First-principles data

According to r²SCAN ΔSCF on r²SCAN+rVV10 geometries, an O atom (in C3H9O2Si; bonded to C and Si; accepting an H bond from O; one of 2 alike) of the adsorbed product of the step O-H* + SiMe(OMe)3 → O-SiMe(OMe)2* + MeOH on α-cristobalite SiO2(101) with 4.9 single silanols per nm² (coverage 0.61 per nm²) (remark: its lab check passed, but had no case like this; the product may have lower forms) has an O 1s core ionization energy (relative to the vacuum level of the surface with no adsorbate, calibrated using one experimental peak) of 538.45 eV, an O 1s binding energy shift relative to the substrate peak of 0.48 eV, an O 1s BE shift from the substrate line (initial-state part only) of 0.40 eV and a final-state contribution to the O 1s core-level shift relative to the substrate peak of 0.08 eV.